Computed values

Within DFT-PBE, a (10-10)-oriented surface of CrMnSe2 in P-3m1 (13.2 Å film) (remark: not the ground state) is found to have a work function of 4.67 eV.

Within BLYP, Li3Ti2Ni2O8 in C2/m is found to have a computed HOMO-LUMO gap of 0.000 eV.